First-principles data

With PET-OMat-S (machine-learned potential), we obtain for VReS3Te in P3m1 (remark: doubtful: it includes the strain energy of another functional's geometry) a formation energy from the elements of -0.4 eV atom⁻¹.
With GGA-PBEsol, we obtain for AgLi in Pm-3m (on the lattice of AgMg) a mean density of states in a window of roughly ±0.2 eV centred on E_F of 0.295 states/eV per atom, a VRH shear modulus G of 10.40 GPa and an E_VRH of 27.20 GPa.
Calculations on ordered W0.5Mo0.5Co3 in P-6m2 ((0001) biaxial strain, ε = -0.5%) with DFT-LDA yield a magnetic moment per atom of 0.1 Bohr magnetons per atom.
Calculations on LaRu3Pb2 in P6/mmm (at 3 GPa) with SevenNet-l3i5 (machine-learned potential) yield a cell volume per atom of 21 Å³/atom.
Calculations on Ge3N2P2 in Pm (+1% biaxial strain in the (001) plane) with GGA-PBE yield a mean density of states in a window of roughly ±0.4 eV centred on E_F of 0.134 states/eV per atom and an avg. in-plane stress (+ = tension) of 1.778 GPa.
With HSE, we obtain for a sheet of Ga2Se2Te (remark: doubtful: this k-mesh is coarse for a metal) a work function Φ of 5.0 eV.
With PBE+D3, we obtain for Ga4Al3As6Sb in I-4m2 a m_h* (harmonic average over directions) of 0.120 mₑ.
With vdW-DF2, we obtain for PbTiCl6 in R3 a minimum optical phonon frequency ω_min at the Γ point (imaginary modes negative) of 35.47 1/cm.